Computed values

DFT (r2SCAN) gives Sr2Ag2HfSe5 in C2/m (remark: without LO-TO splitting) a highest Γ-point phonon frequency of 207 cm-1.
PET-MAD-S 1.6 (machine-learned potential) gives TiSi4C5 in P3m1 a second-order elastic constant C44 of 85.82 GPa, a ν_VRH of 0.235, a speed of sound (longitudinal, polycrystalline) of 10.44 km s⁻¹, a transverse acoustic velocity vT in polycrystalline form of 6.147 km s⁻¹ and a Debye temperature ΘD from the average sound velocity of 915.0 K.